DFT results

ωB97M-V//ωB97X-D3(BJ) run on gaseous V(NtBu)I3, name: (tert-butylimido)triiodovanadium finished: I 5p share of the orbital emptied by vertical ionization = 100 %, root-mean-square radius of the orbital emptied by vertical ionization = 2.8 Å